Relaxed structures from a DFT study of these cases:
- the reaction Zr(Me2amd)2* + F* + H(Me2amd)(g) → Zr(Me2amd)3* + HF(g) (Me2amd = N,N'-dimethylacetamidinate) at a top Zr atom (originally bonded to 6 F; already out on the surface, 6.4 Å from its lattice site) on fluorinated monoclinic ZrO2(-111), with 18.0 F per nm²
- the reaction Zr(Me2amd)3* + F* → Zr vacancy + ZrF(Me2amd)3(g) (Me2amd = N,N'-dimethylacetamidinate) at a top Zr atom (originally bonded to 6 F; already out on the surface, 6.4 Å from its lattice site) on fluorinated monoclinic ZrO2(-111), with 18.0 F per nm²
- the reaction Zr* + 4 F* → Zr vacancy + ZrF4(g) at a top Zr atom (originally bonded to 6 F; already out on the surface, 6.4 Å from its lattice site) on fluorinated monoclinic ZrO2(-111), with 18.0 F per nm²
- the reaction Zr* + 4 F* + 3 H(Me2amd)(g) → Zr vacancy + ZrF(Me2amd)3(g) + 3 HF(g) (Me2amd = N,N'-dimethylacetamidinate) at a top Zr atom (originally bonded to 6 F; already out on the surface, 6.4 Å from its lattice site) on fluorinated monoclinic ZrO2(-111), with 18.0 F per nm²
- a top Zr atom (originally bonded to 6 F; already out on the surface, 6.4 Å from its lattice site) carrying 2 Me2amd (the surface has 2 F fewer; Me2amd = N,N'-dimethylacetamidinate) on fluorinated monoclinic ZrO2(-111), with 18.0 F per nm²
- a top Zr atom (originally bonded to 6 F; already out on the surface, 6.4 Å from its lattice site) carrying 3 Me2amd (the surface has 3 F fewer; Me2amd = N,N'-dimethylacetamidinate) on fluorinated monoclinic ZrO2(-111), with 18.0 F per nm²

They can include metastable forms and reference structures, such as a clean host or a free molecule. Learned potentials proposed many of the starting structures, and made any amorphous part.

A slab (C12F45H27N6O48Zr36), relaxed in r2SCAN+rVV10 with the first 48 atoms held:
174
Lattice="11.9703 0 0 -4.9808 11.1149 0 0 0 30" pbc="T T F"
F 9.416 1.998 6.005
F 3.769 5.708 6.004
F -1.879 9.416 6
F 6.556 1.361 6.582
F 0.907 5.067 6.582
F 7.224 8.771 6.582
F 2.499 2.951 6.812
F 8.819 6.657 6.812
F 3.168 10.36 6.813
F -0.054 2.424 6.918
F 6.268 6.127 6.92
F 0.618 9.832 6.919
F 1.662 0.015 7.116
F 7.983 3.722 7.116
F 2.332 7.427 7.116
F 10.669 0.321 7.457
F 5.018 4.027 7.457
F -0.633 7.733 7.457
Zr 9.733 2.516 7.792
Zr 4.082 6.221 7.793
Zr -1.568 9.925 7.79
O 4.276 0.652 7.855
O -1.375 4.358 7.854
O 4.945 8.062 7.856
Zr 6.382 0.217 8.083
Zr 0.73 3.923 8.081
Zr 7.05 7.628 8.082
Zr 3.832 2.529 8.253
Zr -1.818 6.235 8.253
Zr 4.502 9.94 8.254
F 8.421 0.907 8.529
F 2.77 4.612 8.528
F -2.88 8.319 8.529
Zr 0.496 0.382 8.725
Zr 6.815 4.087 8.724
Zr 1.165 7.793 8.724
F 1.828 2.098 8.913
F 8.149 5.802 8.914
F 2.499 9.507 8.915
O 5.924 2.207 8.965
O 0.273 5.912 8.964
O 6.593 9.617 8.966
O -0.662 2.122 9.224
O 5.658 5.827 9.225
O 0.008 9.533 9.225
O 8.57 3.279 9.473
O 2.92 6.984 9.473
O -2.73 10.69 9.473
O 3.845 2.96 10.204
O -1.809 6.646 10.193
O 4.527 10.401 10.2
O 1.002 3.937 10.523
O 7.323 7.64 10.54
O 6.678 0.229 10.554
O 0.224 0.307 10.83
O 6.552 4.006 10.821
O 0.901 7.703 10.843
Zr -0.102 5.728 11.136
Zr 5.546 2.03 11.155
Zr 6.219 9.441 11.152
O 4.253 0.463 11.28
Zr -0.251 2.357 11.296
Zr 6.026 6.071 11.347
O 4.905 7.868 11.274
O -1.397 4.152 11.351
Zr 0.396 9.781 11.357
Zr 8.619 3.538 11.483
Zr 2.969 7.247 11.524
O 9.758 1.74 11.615
O 4.074 5.443 11.598
O -1.573 9.161 11.572
Zr -2.687 10.995 11.552
Zr -2.858 7.599 11.746
Zr 8.459 0.146 11.783
Zr 2.812 3.819 11.811
O 1.755 1.917 12.092
O 8.079 5.576 12.082
O 2.489 9.294 12.069
O 7.36 1.996 12.331
O 1.672 5.66 12.354
O -3.976 9.41 12.35
O 4.53 2.936 12.692
O -1.182 6.633 12.652
O 5.143 10.263 12.697
F -0.198 2.696 13.382
O 6.026 6.466 13.43
O 0.499 10.135 13.397
O 2.704 0.048 13.654
F 8.873 3.743 13.68
O 3.24 7.398 13.726
O -3.242 7.453 13.856
O 8.096 0.01 13.988
O 2.454 3.739 13.968
F 0.762 7.577 14.088
Zr 7.702 5.552 14.157
Zr 2.167 9.232 14.172
O 0.175 0.128 14.283
Zr 1.441 1.73 14.347
O 6.556 3.886 14.466
F -0.008 5.246 14.462
Zr 2.026 5.711 14.533
Zr 7.542 2.039 14.604
Zr -1.271 7.013 14.649
Zr -3.509 9.501 14.601
O 5.658 1.424 14.716
F 6.305 8.854 14.733
Zr 5.243 10.883 14.71
F 9.739 1.717 14.754
Zr 4.577 3.379 14.789
O -1.438 8.991 14.891
O 4.044 5.385 15.122
Zr -0.645 10.937 15.133
Zr 4.904 7.163 15.218
F 3.284 1.83 15.412
F 9.38 5.595 15.448
F 4.001 9.189 15.382
F 6.759 6.296 15.82
F 1.176 9.86 15.817
F 0.68 2.399 15.958
F 2.301 7.369 16.018
F -2.857 10.932 15.974
F -3.638 8.494 16.261
F 1.585 5.054 16.407
F -0.303 6.85 16.436
F 7.83 2.09 16.494
F 5.533 10.88 16.618
F 4.988 3.336 16.683
F 4.465 0.084 17.029
H -0.955 4.101 17.051
N 4.877 7.21 17.382
H 6.028 8.973 17.351
H 6.985 7.546 17.713
Zr 1.296 6.663 17.95
C 6.016 8.016 17.865
C -1.209 4.375 18.074
H -2.15 4.94 18.055
C 4.59 6.133 18.176
H -1.982 7.821 18.151
H -1.7 9.555 18.169
N 3.362 5.715 18.3
H 3.749 3.642 18.486
N -0.014 8.327 18.544
H 3.918 9.636 18.457
H -1.377 3.447 18.627
H 5.686 4.37 18.614
N -0.118 5.138 18.635
C -1.423 8.614 18.65
H 6.678 5.825 18.659
N 2.144 8.557 18.827
H 2.105 4.137 18.866
C 5.702 5.421 18.902
H 5.896 8.239 18.927
H 6.288 0.113 19.014
C 3.151 4.42 18.961
C 0.954 9.127 18.975
C 3.35 9.193 19.281
H -0.313 10.762 19.525
C 0.735 10.482 19.568
H -1.755 8.649 19.697
H 3.995 8.452 19.76
C -0.064 5.52 19.907
H 3.392 4.471 20.026
H 5.552 5.469 19.984
H 3.151 9.979 20.015
N 1.052 6.189 20.157
H -2.096 5.693 20.507
H 1.075 10.499 20.607
C -1.169 5.249 20.878
H -1.342 4.174 20.951
C 1.25 6.935 21.372
H 2.261 7.342 21.371
H 0.556 7.782 21.467
H -0.957 5.646 21.867
H 1.144 6.307 22.262

A slab (C12F45H27N6O48Zr36), relaxed in r2SCAN+rVV10 with the first 48 atoms held:
174
Lattice="11.9703 0 0 -4.9808 11.1149 0 0 0 30" pbc="T T F"
F 9.416 1.998 6.005
F 3.769 5.708 6.004
F -1.879 9.416 6
F 6.556 1.361 6.582
F 0.907 5.067 6.582
F 7.224 8.771 6.582
F 2.499 2.951 6.812
F 8.819 6.657 6.812
F 3.168 10.36 6.813
F -0.054 2.424 6.918
F 6.268 6.127 6.92
F 0.618 9.832 6.919
F 1.662 0.015 7.116
F 7.983 3.722 7.116
F 2.332 7.427 7.116
F 10.669 0.321 7.457
F 5.018 4.027 7.457
F -0.633 7.733 7.457
Zr 9.733 2.516 7.792
Zr 4.082 6.221 7.793
Zr -1.568 9.925 7.79
O 4.276 0.652 7.855
O -1.375 4.358 7.854
O 4.945 8.062 7.856
Zr 6.382 0.217 8.083
Zr 0.73 3.923 8.081
Zr 7.05 7.628 8.082
Zr 3.832 2.529 8.253
Zr -1.818 6.235 8.253
Zr 4.502 9.94 8.254
F 8.421 0.907 8.529
F 2.77 4.612 8.528
F -2.88 8.319 8.529
Zr 0.496 0.382 8.725
Zr 6.815 4.087 8.724
Zr 1.165 7.793 8.724
F 1.828 2.098 8.913
F 8.149 5.802 8.914
F 2.499 9.507 8.915
O 5.924 2.207 8.965
O 0.273 5.912 8.964
O 6.593 9.617 8.966
O -0.662 2.122 9.224
O 5.658 5.827 9.225
O 0.008 9.533 9.225
O 8.57 3.279 9.473
O 2.92 6.984 9.473
O -2.73 10.69 9.473
O 3.84 2.96 10.219
O -1.806 6.645 10.205
O 4.535 10.423 10.186
O 6.668 0.248 10.54
O 7.341 7.636 10.546
O 1.011 3.936 10.56
O 0.229 0.313 10.828
O 6.551 4.011 10.817
O 0.899 7.697 10.844
Zr 6.222 9.432 11.141
Zr 5.531 2.04 11.162
Zr -0.107 5.736 11.169
O 4.909 7.864 11.219
O 4.25 0.462 11.284
Zr -0.248 2.357 11.32
O -1.399 4.145 11.344
Zr 6.037 6.073 11.332
Zr 0.398 9.779 11.334
Zr 8.618 3.552 11.479
Zr 2.971 7.241 11.509
Zr -2.691 10.984 11.543
O 4.079 5.431 11.587
O -1.56 9.158 11.581
O 9.762 1.748 11.666
Zr 8.443 0.157 11.76
Zr 2.813 3.831 11.85
Zr -2.84 7.584 11.784
O 2.48 9.307 12.037
O 1.764 1.909 12.122
O 8.09 5.569 12.09
O 7.338 2.026 12.339
O -3.967 9.407 12.342
O 1.675 5.657 12.401
O -1.176 6.601 12.696
O 5.097 10.229 12.656
O 4.533 2.911 12.752
F -0.142 2.791 13.415
O 6.056 6.495 13.387
O 0.534 10.173 13.376
O 2.708 0.059 13.65
O 3.307 7.414 13.609
F 8.84 3.752 13.692
O 8.099 0.071 13.949
O -3.259 7.456 13.895
O 2.476 3.734 14.009
O 0.126 0.229 14.084
F 0.774 7.616 14.063
Zr 7.708 5.581 14.179
Zr 2.21 9.207 14.15
Zr 1.469 1.705 14.328
Zr 7.569 2.086 14.595
O 6.52 3.926 14.57
F 0.052 5.302 14.647
Zr 2.06 5.756 14.59
F 6.315 8.904 14.605
Zr -3.549 9.534 14.605
Zr 5.239 10.936 14.619
F 9.748 1.768 14.81
Zr 4.548 3.392 14.841
Zr -1.261 7.047 14.752
O -1.511 9.049 14.831
O 5.706 1.48 14.886
Zr -0.581 10.915 15.011
O 4.108 5.394 15.066
Zr 4.921 7.24 15.089
F 4.024 9.267 15.255
F 3.342 1.736 15.363
F 9.388 5.579 15.466
F 6.753 6.379 15.796
F 2.497 7.426 15.816
F 1.276 9.933 15.771
F 1.775 0.024 15.909
F 0.993 2.592 16.08
F -3.74 8.625 16.297
F 7.89 2.339 16.484
F 1.824 4.967 16.487
F -0.378 7.134 16.466
F 5.624 10.828 16.498
F -0.705 10.766 16.912
F 4.937 7.599 16.97
N 4.312 3.419 17.14
H 6.195 4.483 17.272
H 4.732 5.462 17.442
C 5.18 4.504 17.677
H -2.021 5.139 17.873
H 2.795 6.791 17.867
C 4.346 2.324 17.989
Zr 1.718 3.441 18.038
H -4.502 10.912 18.136
H 6.479 2.436 18.216
H 5.797 0.814 18.301
H 9.386 1.61 18.321
N 3.2 1.782 18.269
N -0.355 3.939 18.404
H -0.592 5.997 18.411
N 0.194 1.816 18.611
C 5.641 1.857 18.584
C -1.189 5.105 18.584
H -2.436 10.956 18.617
C -0.782 2.693 18.673
H 5.244 4.45 18.765
H 10.896 0.146 18.859
C -0.019 0.413 18.883
H 9.129 3.236 18.95
C 2.649 6.61 18.924
C 9.769 2.36 19.013
C 3.107 0.618 19.128
N 2.466 5.191 19.153
H 1.781 7.2 19.239
H 4.08 0.21 19.389
H 3.536 6.987 19.446
H -1.605 5.156 19.598
H 5.609 1.905 19.675
H 0.378 0.141 19.868
H 2.579 0.901 20.039
H 9.709 1.944 20.022
N 1.833 3.435 20.326
C 2.006 4.748 20.321
H 0.962 1.756 21.181
H 0.654 6.093 21.262
C 1.059 2.821 21.379
H 0.041 3.231 21.454
C 1.64 5.659 21.45
H 2.347 6.485 21.522
H 1.54 2.932 22.357
H 1.602 5.128 22.398

A slab (C12F45H27N6O48Zr36), relaxed in r2SCAN+rVV10 with the first 48 atoms held:
174
Lattice="11.9703 0 0 -4.9808 11.1149 0 0 0 30" pbc="T T F"
F 9.416 1.998 6.005
F 3.769 5.708 6.004
F -1.879 9.416 6
F 6.556 1.361 6.582
F 0.907 5.067 6.582
F 7.224 8.771 6.582
F 2.499 2.951 6.812
F 8.819 6.657 6.812
F 3.168 10.36 6.813
F -0.054 2.424 6.918
F 6.268 6.127 6.92
F 0.618 9.832 6.919
F 1.662 0.015 7.116
F 7.983 3.722 7.116
F 2.332 7.427 7.116
F 10.669 0.321 7.457
F 5.018 4.027 7.457
F -0.633 7.733 7.457
Zr 9.733 2.516 7.792
Zr 4.082 6.221 7.793
Zr -1.568 9.925 7.79
O 4.276 0.652 7.855
O -1.375 4.358 7.854
O 4.945 8.062 7.856
Zr 6.382 0.217 8.083
Zr 0.73 3.923 8.081
Zr 7.05 7.628 8.082
Zr 3.832 2.529 8.253
Zr -1.818 6.235 8.253
Zr 4.502 9.94 8.254
F 8.421 0.907 8.529
F 2.77 4.612 8.528
F -2.88 8.319 8.529
Zr 0.496 0.382 8.725
Zr 6.815 4.087 8.724
Zr 1.165 7.793 8.724
F 1.828 2.098 8.913
F 8.149 5.802 8.914
F 2.499 9.507 8.915
O 5.924 2.207 8.965
O 0.273 5.912 8.964
O 6.593 9.617 8.966
O -0.662 2.122 9.224
O 5.658 5.827 9.225
O 0.008 9.533 9.225
O 8.57 3.279 9.473
O 2.92 6.984 9.473
O -2.73 10.69 9.473
O 3.833 2.958 10.209
O -1.804 6.65 10.207
O 4.53 10.399 10.2
O 6.655 0.233 10.526
O 1.013 3.931 10.543
O 7.334 7.66 10.534
O 0.224 0.297 10.829
O 6.547 4.011 10.834
O 0.902 7.708 10.848
Zr 5.529 2.04 11.146
Zr 6.217 9.431 11.141
Zr -0.089 5.731 11.164
O 4.242 0.453 11.296
Zr -0.26 2.36 11.286
Zr 6.034 6.077 11.321
O 4.903 7.881 11.27
Zr 0.385 9.785 11.337
O -1.38 4.151 11.353
Zr 8.619 3.569 11.539
Zr 2.956 7.224 11.525
Zr -2.688 10.974 11.534
O 9.746 1.746 11.612
O 4.073 5.433 11.571
O -1.578 9.151 11.572
Zr 8.449 0.173 11.753
Zr 2.808 3.836 11.841
Zr -2.845 7.565 11.78
O 2.464 9.335 12.048
O 1.75 1.893 12.099
O 8.085 5.62 12.05
O 7.316 1.969 12.314
O 1.671 5.659 12.382
O -3.983 9.394 12.378
O 4.507 2.877 12.721
O -1.154 6.631 12.698
O 5.17 10.337 12.704
F -0.246 2.562 13.401
O 6.025 6.44 13.377
O 0.456 10.102 13.425
O 3.286 7.457 13.62
O 8.809 3.725 13.661
O -2.33 11.078 13.661
O -3.257 7.417 13.93
O 8.125 0.083 13.974
O 2.42 3.695 13.984
Zr 7.727 5.458 14.148
Zr 2.185 9.239 14.119
Zr 1.481 1.721 14.292
F 0.823 7.542 14.278
O 6.475 3.843 14.447
O 0.19 0.086 14.476
Zr 7.769 2.191 14.492
F -0.012 5.178 14.543
F 6.267 8.822 14.504
Zr -3.53 9.46 14.559
F 5.738 1.356 14.724
Zr 2.007 5.683 14.732
Zr 5.251 10.833 14.701
Zr 4.544 3.398 14.817
Zr -1.263 6.908 14.757
F 9.824 1.667 15.02
O 4.093 5.34 14.993
Zr 4.902 7.15 15.018
O -1.511 8.913 14.992
F 4.017 9.219 15.25
Zr -0.679 10.777 15.175
F 3.372 1.697 15.291
F 9.321 5.57 15.552
F 6.673 6.203 15.775
F 1.201 9.798 15.804
F 0.791 2.348 15.961
F 2.784 7.253 15.964
F -2.72 10.791 16.022
F 7.736 2.386 16.409
F 1.807 4.857 16.431
F 7.815 8.692 16.358
F -0.404 6.872 16.505
H 8.342 0.257 16.741
F 4.872 3.247 16.703
F 5.26 7.821 16.926
F 4.592 0.109 17.014
N 5.389 10.648 17.032
C 3.955 10.754 17.422
H 3.519 9.761 17.45
H 9.805 2.079 17.614
C 11.19 0.431 17.711
H -0.466 2.522 17.86
H 7.068 4.866 17.959
H -1.709 9.574 18.037
N -4.607 11.048 18.028
H 1.589 1.646 18.106
C 10.73 1.796 18.109
H -1.829 5.906 18.101
Zr 6.668 8.889 18.234
H 3.287 7.769 18.342
H 8.825 0.082 18.411
H 5.545 5.609 18.404
H -1.093 8.024 18.583
C 1.368 0.752 18.693
C 6.591 5.517 18.697
H 2.287 0.185 18.8
N 7.18 6.836 18.763
N -3.173 8.33 18.848
C -1.813 8.812 18.808
C 8.501 7.047 18.875
C -2.459 5.946 18.992
H 9.028 4.981 19.123
H 10.581 1.828 19.193
C 3.591 7.881 19.381
N 4.787 8.696 19.453
H 1.018 1.06 19.684
H 6.618 5.007 19.668
H -1.798 6.134 19.84
H 3.737 6.872 19.785
H -1.529 9.278 19.76
H 2.76 8.348 19.921
N 6.636 9.426 20.405
C 5.498 8.758 20.571
H -3.46 9.999 21.07
C 7.652 9.437 21.431
H 8.005 8.431 21.693
H 5.497 7.031 21.801
C 5.12 8.057 21.837
H 4.039 8.01 21.952
H 7.295 9.924 22.346
H 5.559 8.543 22.706

A slab (C12F45H27N6O48Zr36), relaxed in r2SCAN+rVV10 with the first 48 atoms held:
174
Lattice="11.9703 0 0 -4.9808 11.1149 0 0 0 30" pbc="T T F"
F 9.416 1.998 6.005
F 3.769 5.708 6.004
F -1.879 9.416 6
F 6.556 1.361 6.582
F 0.907 5.067 6.582
F 7.224 8.771 6.582
F 2.499 2.951 6.812
F 8.819 6.657 6.812
F 3.168 10.36 6.813
F -0.054 2.424 6.918
F 6.268 6.127 6.92
F 0.618 9.832 6.919
F 1.662 0.015 7.116
F 7.983 3.722 7.116
F 2.332 7.427 7.116
F 10.669 0.321 7.457
F 5.018 4.027 7.457
F -0.633 7.733 7.457
Zr 9.733 2.516 7.792
Zr 4.082 6.221 7.793
Zr -1.568 9.925 7.79
O 4.276 0.652 7.855
O -1.375 4.358 7.854
O 4.945 8.062 7.856
Zr 6.382 0.217 8.083
Zr 0.73 3.923 8.081
Zr 7.05 7.628 8.082
Zr 3.832 2.529 8.253
Zr -1.818 6.235 8.253
Zr 4.502 9.94 8.254
F 8.421 0.907 8.529
F 2.77 4.612 8.528
F -2.88 8.319 8.529
Zr 0.496 0.382 8.725
Zr 6.815 4.087 8.724
Zr 1.165 7.793 8.724
F 1.828 2.098 8.913
F 8.149 5.802 8.914
F 2.499 9.507 8.915
O 5.924 2.207 8.965
O 0.273 5.912 8.964
O 6.593 9.617 8.966
O -0.662 2.122 9.224
O 5.658 5.827 9.225
O 0.008 9.533 9.225
O 8.57 3.279 9.473
O 2.92 6.984 9.473
O -2.73 10.69 9.473
O 3.83 2.965 10.21
O -1.805 6.66 10.213
O 4.541 10.412 10.187
O 6.648 0.234 10.507
O 7.344 7.654 10.523
O 1.014 3.934 10.553
O 0.225 0.294 10.835
O 6.555 4.023 10.835
O 0.897 7.707 10.844
Zr 5.518 2.049 11.144
Zr 6.237 9.414 11.121
Zr -0.094 5.734 11.166
O 4.906 7.874 11.219
O 4.241 0.458 11.308
Zr -0.248 2.356 11.301
O -1.38 4.152 11.341
Zr 6.029 6.081 11.32
Zr 0.381 9.784 11.327
Zr 8.626 3.572 11.538
Zr 2.957 7.232 11.518
Zr -2.698 10.971 11.55
O 4.075 5.441 11.582
O -1.575 9.15 11.57
Zr 8.43 0.166 11.712
O 9.762 1.733 11.656
Zr -2.852 7.582 11.798
Zr 2.802 3.845 11.853
O 2.454 9.34 12.031
O 1.77 1.889 12.113
O 8.089 5.64 12.064
O 7.314 1.971 12.287
O 1.673 5.675 12.378
O -3.983 9.37 12.385
O 4.525 2.92 12.72
O -1.176 6.645 12.716
O 5.137 10.236 12.672
F -0.196 2.658 13.395
O 6.041 6.487 13.381
O 0.467 10.103 13.418
O 8.794 3.729 13.636
O 3.337 7.501 13.597
O -2.293 11.031 13.655
O 8.131 0.092 13.915
O 2.427 3.729 13.992
O -3.252 7.461 14.02
Zr 7.745 5.468 14.14
Zr 2.215 9.242 14.121
O 0.2 0.12 14.242
F 0.827 7.574 14.167
Zr 1.48 1.732 14.34
Zr 7.764 2.174 14.465
O 6.504 3.856 14.499
F -0.011 5.191 14.513
F 5.737 1.373 14.636
Zr 5.265 10.887 14.568
Zr 1.982 5.704 14.748
F 6.376 8.84 14.671
Zr -3.533 9.511 14.659
Zr 4.555 3.454 14.812
Zr -1.238 6.944 14.756
F 9.832 1.704 14.934
O 4.082 5.391 15.025
Zr 4.897 7.195 15.021
O -1.534 8.969 15.123
Zr -0.65 10.817 15.089
F 3.415 1.738 15.219
F 4.029 9.295 15.261
F 9.414 5.496 15.46
F 6.628 6.171 15.771
F 1.221 9.839 15.789
F 2.729 7.341 15.903
F -2.862 11.04 15.943
F 0.708 2.334 15.968
F 7.696 2.041 16.382
F 1.828 4.86 16.437
F -0.181 6.907 16.402
F 5.728 10.6 16.515
F 4.875 3.244 16.694
F 4.573 0.176 16.934
H 8.083 6.793 16.9
F 5.25 7.881 16.926
H -2.261 7.476 17.125
N -3.888 8.873 17.167
C -3.312 7.54 17.419
H 6.774 0.155 18.008
H 10.847 1.828 17.983
H 1.907 8.839 18.044
H -1.32 9.056 18.02
C -3.354 9.786 18.06
H 6.33 5.869 18.181
H 9.139 2.135 18.252
Zr 5.962 9.436 18.346
N -4.176 10.723 18.433
H 8.623 7.285 18.481
H 2.99 7.543 18.522
C 10.024 1.666 18.684
C -1.994 9.622 18.658
H 2.009 1.274 18.845
C 2.669 8.553 18.775
N 3.815 9.433 18.763
N 9.851 0.247 18.904
C 7.337 0.317 18.929
H -1.548 10.592 18.858
C 3.692 10.766 18.869
H 7.413 1.387 19.096
H 4.92 5.912 19.23
C 5.994 6.128 19.181
C 1.245 0.657 19.328
N 6.307 7.52 19.443
H 0.401 1.294 19.572
H 10.273 2.189 19.616
H -2.095 9.086 19.609
H 1.772 10.982 19.736
H 2.192 8.52 19.764
H 6.509 5.465 19.884
H 1.653 0.251 20.26
C 5.962 8.107 20.586
N 6.226 9.409 20.58
H 10.999 0.172 21.425
H 5.341 6.339 21.646
C 5.718 10.261 21.629
C 5.247 7.42 21.706
H 4.185 7.675 21.655
H 4.622 10.247 21.693
H 6.12 9.977 22.608
H 5.617 7.765 22.671

A slab (C12F45H27N6O48Zr36), relaxed in r2SCAN+rVV10 with the first 48 atoms held:
174
Lattice="11.9703 0 0 -4.9808 11.1149 0 0 0 30" pbc="T T F"
F 9.416 1.998 6.005
F 3.769 5.708 6.004
F -1.879 9.416 6
F 6.556 1.361 6.582
F 0.907 5.067 6.582
F 7.224 8.771 6.582
F 2.499 2.951 6.812
F 8.819 6.657 6.812
F 3.168 10.36 6.813
F -0.054 2.424 6.918
F 6.268 6.127 6.92
F 0.618 9.832 6.919
F 1.662 0.015 7.116
F 7.983 3.722 7.116
F 2.332 7.427 7.116
F 10.669 0.321 7.457
F 5.018 4.027 7.457
F -0.633 7.733 7.457
Zr 9.733 2.516 7.792
Zr 4.082 6.221 7.793
Zr -1.568 9.925 7.79
O 4.276 0.652 7.855
O -1.375 4.358 7.854
O 4.945 8.062 7.856
Zr 6.382 0.217 8.083
Zr 0.73 3.923 8.081
Zr 7.05 7.628 8.082
Zr 3.832 2.529 8.253
Zr -1.818 6.235 8.253
Zr 4.502 9.94 8.254
F 8.421 0.907 8.529
F 2.77 4.612 8.528
F -2.88 8.319 8.529
Zr 0.496 0.382 8.725
Zr 6.815 4.087 8.724
Zr 1.165 7.793 8.724
F 1.828 2.098 8.913
F 8.149 5.802 8.914
F 2.499 9.507 8.915
O 5.924 2.207 8.965
O 0.273 5.912 8.964
O 6.593 9.617 8.966
O -0.662 2.122 9.224
O 5.658 5.827 9.225
O 0.008 9.533 9.225
O 8.57 3.279 9.473
O 2.92 6.984 9.473
O -2.73 10.69 9.473
O 3.832 2.958 10.209
O -1.804 6.65 10.207
O 4.53 10.399 10.2
O 6.655 0.233 10.525
O 1.014 3.931 10.543
O 7.334 7.66 10.534
O 0.224 0.297 10.829
O 6.547 4.011 10.835
O 0.902 7.708 10.849
Zr 5.529 2.04 11.145
Zr 6.217 9.431 11.14
Zr -0.09 5.732 11.165
O 4.242 0.453 11.296
Zr -0.26 2.361 11.285
Zr 6.034 6.077 11.322
O 4.903 7.882 11.27
Zr 0.384 9.785 11.336
O -1.38 4.151 11.354
Zr 8.619 3.569 11.539
Zr 2.956 7.224 11.526
Zr -2.688 10.974 11.534
O 9.746 1.747 11.613
O 4.072 5.433 11.571
O -1.578 9.151 11.572
Zr 8.449 0.173 11.752
Zr 2.809 3.836 11.841
Zr -2.845 7.565 11.781
O 2.464 9.336 12.047
O 1.75 1.893 12.098
O 8.085 5.62 12.05
O 7.316 1.969 12.313
O 1.67 5.66 12.383
O -3.983 9.394 12.379
O 4.507 2.876 12.72
O -1.153 6.631 12.7
O 5.17 10.337 12.705
F -0.246 2.561 13.4
O 6.025 6.441 13.377
O 0.455 10.101 13.425
O 3.283 7.458 13.62
O 8.809 3.725 13.66
O -2.33 11.077 13.661
O -3.256 7.417 13.931
O 8.125 0.083 13.972
O 2.419 3.694 13.983
Zr 7.726 5.459 14.148
Zr 2.184 9.241 14.117
Zr 1.481 1.721 14.292
F 0.824 7.542 14.288
O 6.474 3.843 14.446
O 0.19 0.086 14.477
Zr 7.769 2.192 14.492
F -0.011 5.179 14.546
F 6.267 8.821 14.507
Zr -3.53 9.46 14.561
F 5.738 1.355 14.726
Zr 2.009 5.682 14.729
Zr 5.251 10.833 14.7
Zr 4.544 3.396 14.816
Zr -1.263 6.907 14.76
F 9.823 1.667 15.019
O 4.095 5.339 14.985
Zr 4.901 7.151 15.021
O -1.511 8.913 14.993
Zr -0.679 10.776 15.177
F 3.372 1.697 15.293
F 4.016 9.219 15.25
F 9.318 5.57 15.553
F 6.67 6.202 15.775
F 1.202 9.799 15.805
F 0.791 2.348 15.961
F 2.795 7.246 15.968
F -2.719 10.789 16.023
F 7.736 2.389 16.408
F 1.81 4.858 16.43
F 7.817 8.691 16.36
F -0.415 6.871 16.512
H 8.35 0.265 16.733
F 4.872 3.25 16.702
F 5.261 7.822 16.927
F 4.591 0.109 17.015
N 5.393 10.65 17.031
H 3.519 9.77 17.445
C 3.96 10.761 17.417
H 9.813 2.084 17.61
C 11.196 0.434 17.71
H -0.458 2.523 17.866
H 7.077 4.865 17.967
H -1.711 9.578 18.048
N -4.603 11.049 18.028
H 1.594 1.647 18.104
C 10.736 1.798 18.109
H -1.852 5.885 18.103
Zr 6.668 8.891 18.236
H 3.285 7.779 18.328
H 8.828 0.092 18.404
H 5.549 5.607 18.396
H -1.096 8.027 18.593
C 1.374 0.753 18.691
C 6.592 5.518 18.698
H 2.293 0.186 18.799
N 7.179 6.838 18.763
C -1.816 8.815 18.82
C 8.499 7.05 18.884
N -3.176 8.335 18.858
C -2.462 5.95 19.007
H 10.582 1.825 19.192
H 9.025 4.991 19.172
C 3.581 7.896 19.369
N 4.78 8.704 19.445
H 1.024 1.061 19.683
H 6.612 5.013 19.672
H -1.781 6.157 19.834
H 3.716 6.89 19.783
H -1.531 9.281 19.772
H 2.747 8.373 19.897
N 6.627 9.43 20.404
C 5.485 8.768 20.568
H -3.472 10.005 21.073
C 7.635 9.451 21.437
H 7.982 8.447 21.715
H 5.413 7.031 21.782
C 5.092 8.076 21.834
H 4.011 8.081 21.962
H 7.273 9.953 22.342
H 5.564 8.53 22.702
